Computed values

Compound  Space group  Case  Functional  Remark  Result
RuCl2(CO)2 + H2 → RuH2Cl2(CO)2 (gas phase, oxidative addition)  -  -  r²SCAN-D4//ωB97X-D3(BJ)  the same calculation in ωB97M-V missed its lab check on transition metals' reaction enthalpies; a species has a lower, rearranged form  ΔH_rxn at 298 K 10.5 kJ/mol
In3Te4  R-3m  r2SCAN structure  PBEsol + Boltzmann transport with a constant relaxation time  the same calculation in r2SCAN missed its lab check on Hall coefficients for a constant mean free path; without dispersion, so weakly bound layers or chains may lie too far apart; so anisotropic that a polycrystal's value can lie far from the mean  normal Hall coefficient at 295 K (low field along a, negative for n-type conduction) -24.5 ×10⁻¹⁰ m³/C; ordinary Hall resistivity per unit field ρ_H/B at 295 K for weak B along c (negative for electron-like conduction) -13.8 ×10⁻¹⁰ m³/C; directionally averaged low-field Hall coefficient R_0 at T = 295 K -20.9 ×10⁻¹⁰ m³/C
loss of one H atom from adsorbed CH3CH(CH3)NC(CH3)NC(CH2)CH2 to the Cu(111) surface, leaving CH3CH(CH2)NC(CH3)NC(CH2)CH2* and H*  -  -  r²SCAN+rVV10//rev-vdW-DF2  not checked against measurements  ΔE_r (each adsorbed species calculated separately) 0.64 eV
hafnon (HfSiO4)  -  antisite Si on the Hf sublattice adjacent to an interstitial H atom, charge -1, C1 symmetry, local vibrational mode: the 2nd highest of 4, a bend or wag of H across its bond to Si, in a phonon gap  HSE06 at r²SCAN's lattice  its lab check passed, but had no case like this  harmonic vibrational frequency 835 1/cm
cyclo[C(C(C)(CH2))CH(O)CHC(C)CHCH]* + O* → cyclo[C(C(C)(CH2))CH(O)CC(C)CHCH]* + OH* on Ru(0001)  -  -  r²SCAN+rVV10//rev-vdW-DF2  the same calculation in rev-vdW-DF2 missed its lab check  activation energy E_a (reference: reactants adsorbed separately) 2.31 eV
pristine Pt(111)  -  one impact of a neutral 6.8 eV Xe atom, incident at 30° from the normal, on a line that passes 0.68 Å from Pt at the top and 1.95 Å from Pt at the top, slab at 0 K, depths below the host's highest atom, negative above it  r²SCAN molecular dynamics  one trajectory, not a mean  potential energy change ΔV at 354.2 fs along the trajectory 1.34 eV
reaction Ti(N(CH3)2)3Cp(g) + 2 SiH2Cl2(g) → TiSi2(s) + CpH(g) + 3 CH3NCH2(g) + H2(g) + 4 HCl(g)  -  -  ωB97M(2) with measured sublimation enthalpies and rev-vdW-DF2's formation energy of the solid  the same calculation in ωB97M-V missed its lab check  enthalpy change of the reaction at 298 K 6.48 eV
GaAl7N8  Cm  interstitial B, an ordered alloy, with the pure elements as reservoirs  r²SCAN with HSE06 band edges  a lower state may be missing; not checked against measurements  defect formation enthalpy with the Fermi energy at midgap 4.87 eV; defect charge state q (E_F at midgap) 2 e
aqueous Ti-O scission with F⁻ as the etching species (Ti(OH)3-OTi(OH)3 cluster for TiO2)  -  3 further explicit waters, etchant at 1 mol/L, an alternative to the lowest path found, a path on which the metal first binds the new group  PBE0-D3(BJ)/SMD//B3LYP-D4  this method missed its lab check; the metal has fewer neighbors than in many solids, so may react far more easily than its film; the metal may hold too few waters; ωB97M-V's barriers on metals are below measured ones; forms with a further bridge, which can be much lower, were left out  Gibbs free energy of activation ΔG‡ at 25 °C for the greatest climb from the reactants or any previously reached minimum 43.9 kJ/mol
corundum (Al2O3)  -  interstitial Ru atom, net spin 1 μB at charge -1 and 0 μB at charge -2  r2SCAN meta-GGA  one charge is never the lowest (negative U); this method missed its lab check  trap level E_t − E_v (1-/2-) 5.63 eV; trap depth E_c − E_t (1-/2-) 1.52 eV
gas-phase dissociation Ir(Me-amd)(CO)⁺ → Ir(CO)⁺ + Me-amd  -  Me-amd: N,N'-dimethylacetamidinato  ωB97M-V//ωB97X-D3(BJ)  not checked against measurements  0 K dissociation energy 5.15 eV
3C-SiC  -  Cu incorporated on the C sublattice  DD-RSH-CAM  less sure for a partly filled d or f shell; this method missed its lab check  trap level E_t − E_v (3+/2+) 1.31 eV; trap depth E_c − E_t (3+/2+) 1.14 eV